First-principles data

formula, space group, system, functional, cell volume per atom [Å^3/atom]
Ni2Co, C2/m, -3% uniaxial strain along [010], MEAM (force field), 10.9
VReFe4, F-43m, -, DFT-PBEsol, 11.3
CdZnCo2La2, P-3m1, -, MACE-MPA-0 (machine-learned potential), 22.2
NbTa5S8, Pm, -, DFT-r2SCAN, 19.3
A15 CoV3, -, +2% biaxial strain in the (110) plane, MEAM (force field), 13.2
KPbCoH6, Cm, -, DFT-PBEsol, 11.7
InBa2Te4, P21/m, +1% biaxial strain in the (001) plane, PET-OMAD-S (machine-learned potential), 37.0
BeS, P42/mnm, -, PET-OMAD-S+D3(BJ) (machine-learned potential), 14.4